Formula; System; Method; Remark; Thermochemical threshold energy at 0 K [eV]
the gas-phase dissociative ionization e⁻ + SiMe(NCO) → Si(NCO)⁺ + CH3 + 2 e⁻; -; ωB97M-V//ωB97X-D3(BJ); not checked against measurements; 9.91
electron-impact cracking of MoCl4Br gas to MoCl3Br⁺ + Cl + 2e⁻; -; B2GP-PLYP-D3(BJ)//ωB97X-D3(BJ); not checked against measurements; 10.50
gas-phase dissociative ionization e⁻ + ZrF4(NMe3) → ZrF4 + NMe3⁺ + 2 e⁻; -; ωB97M-V//ωB97X-D3(BJ); not checked against measurements; 8.89
electron-attachment-induced fragmentation of vapor-phase BFCl2 into BCl2⁻ and neutral F; -; r2SCAN-D4//ωB97X-D3(BJ); not checked against measurements; 5.83
dissociative electron capture by gaseous TiCl(NH2) to form the TiCl⁻ anion and neutral NH2; -; CCSD(T)//ωB97X-D3(BJ); not checked against measurements; 2.91
the gas-phase dissociative ionization e⁻ + CuCl(NCMe) → Cu(NCMe)⁺ + Cl + 2 e⁻; NCMe: acetonitrile; CCSD(T)//ωB97X-D3(BJ); not checked against measurements; 10.64
gas-phase ion-pair formation e⁻ + SiH3CH2SiH2Me → SiH2Me⁻ + CH2SiH3⁺ (rearranged) + e⁻; parent molecule: 1,3-disilabutane; CCSD(T)//ωB97X-D3(BJ); not checked against measurements; 9.66
gas-phase reaction e + W(CO)3(N2) → CO⁺ + W(CO)2(N2) + 2e; -; PBE0-D3(BJ)//ωB97X-D3(BJ); not checked against measurements; 16.58
electron-attachment-induced fragmentation of vapor-phase GeClI3 into GeI3⁻ and neutral Cl; -; PBE0-D3(BJ)//ωB97X-D3(BJ); not checked against measurements; -0.24
electron-impact cracking of (CF3)2CHOH gas to (CF3)2COH⁺ + H + 2e⁻; parent molecule: hexafluoroisopropanol; PBE0-D3(BJ)//ωB97X-D3(BJ); -; 12.65
gas-phase dissociative ionization e⁻ + PHMe2 → PHMe + CH3⁺ + 2 e⁻; -; B2GP-PLYP-D3(BJ)//ωB97X-D3(BJ); not checked against measurements; 12.75
gas-phase dissociative electron attachment e⁻ + SH(OEt) → SH + OEt⁻; -; ωB97M-V//ωB97X-D3(BJ); not checked against measurements; 0.98
the gas-phase ion-pair formation e⁻ + Ru(CO)2(PH3) → Ru(CO)(PH3)⁻ + CO⁺ + e⁻; -; B2GP-PLYP-D3(BJ)//ωB97X-D3(BJ); not checked against measurements; 15.02
gas-phase dissociative ionization e⁻ + MoMeCl4 → MoMeCl3⁺ + Cl + 2 e⁻; -; PBE0-D3(BJ)//ωB97X-D3(BJ); not checked against measurements; 10.52
H⁺ fragment ion production via e⁻ + (SiH3)2O → SiH2(OSiH3) + H⁺ + 2e⁻ in the gas phase; -; CCSD(T)//ωB97X-D3(BJ); not checked against measurements; 17.56
neutral THF loss from gaseous ZrF4(thf) upon electron attachment to give ZrF4⁻; thf: tetrahydrofuran; B2GP-PLYP-D3(BJ)//ωB97X-D3(BJ); not checked against measurements; 0.52